Simulation summary

Sn₅Pb₃O₁₂ (space group P1, #1) / MACE-MPA-0 (machine-learned potential) / volume: 15.5 Å³ per atom
CdIn₂S₄ (space group I-42m, #121), strained +1.5% in shear between [001] and [100] / GGA-PBEsol (remark: doubtful) / static dielectric constant: 10.0; vs experimental value: unstrained CdIn2S4 (Fd-3m): static permittivity = 17
ScAuGe (space group F-43m, #216) / HSE12 / theoretical band gap: 0.64 eV
KLaBaF₆ (space group P3, #143) / GGA-PBEsol / density: 4.933 g/cm³ / mean distance to the nearest neighbour: 2.483 Å / lattice constant a: 6.599 Å / lattice constant c: 3.832 Å / mean distance from the Ba site to its 9 nearest neighbours: 2.679 Å
Y₂NBi (space group P4/nmm, #129) / r2SCAN+SOC / density of states within about 0.2 eV of the Fermi level: 0.072 states/eV per atom
MnRh₂Al₃ (space group P4/mmm, #123), -1.5% (001) biaxial strain / SevenNet-0 (machine-learned potential) / lowest optical phonon at the zone centre (negative if imaginary): 101.2 cm⁻¹
L12 Ni₃Mn, fixed Ni₃Pd cell / LDA / magnetic moment: 1.10 μB per atom; vs experimental value: unstrained Ni0.75Mn0.25 (Pm-3m): saturation moment per atom = 1.02 μB (atomically ordered)
Ba₄PbO₅ (space group I4, #79), +2% (001) biaxial strain / r²SCAN / theoretical smallest direct gap: 3.071 eV